Simulation summary

## NaSr3GaAs2Te2 (space group P21/c)
r2SCAN+rVV10 results
E_form: -1.37 eV/atom

## Ca3Ru4Ge4 (space group I-43m)
r²SCAN results
E_form: -0.56 eV/atom

## hexagonal Ba2PtZnC6 (space group P-6m2)
r2SCAN+rVV10 results
E_form: -0.34 eV/atom

## Li3PtAl (space group R3m)
r²SCAN results
E_form: -0.57 eV/atom

## hexagonal Sc2Be3C3 (space group P63/mcm)
r²SCAN results
E_form: -0.26 eV/atom

## tetragonal Ba4GeSi (space group P4/mmm)
r²SCAN results
E_form: -0.51 eV/atom

## cubic TiRuTe (space group F-43m)
PBEsol results
E_form: -0.59 eV/atom

## orthorhombic TiRu3O8 (space group Immm)
r²SCAN results
E_form: -1.68 eV/atom